DFT results

We ran rVV10 on C10H8BrP3O2 (space group P21/m) and found that its average electron effective mass is 2.26 mₑ.
We ran LAK on KH<sub>2</sub>PO<sub>3</sub>S (space group Cm) and found that its average electron effective mass is 0.44 mₑ.